Calculated properties

Measurements on Mg3P2 (Ia-3) find a formation enthalpy of -466 kJ/mol, or -0.966 eV/atom (cubic). At the r2SCAN+rVV10 level, anti-bixbyite Mg3P2 shows a formation energy of -0.81 eV per atom. At the r2SCAN meta-GGA level, BaH12Ir2Nd2Te (#164) (remark: 4f moments left out) shows a magnetic moment per atom of 0.00 Bohr magnetons per atom. At the r2SCAN meta-GGA level, O5Sc2Ti (#36) shows a clamped-ion dielectric permittivity ε(∞) of 4.39, a lowest optical phonon frequency ω_opt(Γ) of 114 cm^-1 and a highest optical phonon frequency for q → 0 including the nonanalytic term of 858 cm^-1. At the r2SCAN+rVV10 level, the (100) surface of zircon-type LuVO4 (I41/amd) shows a surface energy γ of 0.84 J m-2. According to r2SCAN meta-GGA, O4PdS (#15) has a bulk modulus B0 of 25 GPa. According to r2SCAN+rVV10, CdI8Pb3 (#166) has a shear modulus of 7 GPa and a modulus of elasticity in tension of 19 GPa. According to DD-RSH-CAM with spin-orbit coupling, F6NbTl (#148) has a theoretical excess of the smallest direct bandgap over the fundamental bandgap at the DD-RSH-CAM level of 0.00 eV. According to r2SCAN meta-GGA, the (021) surface of MnPd15S16 (C2/m) has a surface energy γ of 0.92 J m-2. At the r2SCAN meta-GGA level, FeGe2Pr (#2) shows a theoretical density of 7.21 g cm⁻³, an energy relative to competing phases of 52 meV/atom and a N(EF) of 0.40 per eV per atom. At the an optimally tuned hybrid (PBE-based) level, CdIn8Mg3S16 (#10) shows an optimally tuned αSR of 30.2 % and a mean-square spread of the Wannier orbital chosen for optimal tuning of 1.96 Å². Experiment gives Bi2Se3 (R-3m) a formation enthalpy of -140.2 kJ/mol. At the vdW-DF3-opt2 level, Bi2Se3 (#165) shows a formation energy of -0.36 eV per atom. Experimentally, As2SiZn (chalcopyrite, I-42d) has a density of 4.7 g/cm³. At the r2SCAN meta-GGA level, As2SiZn (#112) shows a theoretical density of 4.71 g cm⁻³ and an atomisation energy per atom of 3.23 eV per atom.